free-standing (100) slab of polar orthorhombic (Pca21) Hf0.5Zr0.5O2 with 6 cation layers, polar axis c, Hf and Zr in alternate planes, 1×2 cell, bare, doped with 1 Ge for Hf per 51 Å² cell, dopants in the middle layers by PBEsol on r2SCAN+rVV10 geometries (remark: not checked against measurements; includes the doped film's leaving its phase) → solution energy E_sol of Ge from rutile-type GeO2, with release of monoclinic HfO2 -0.038 eV per Ge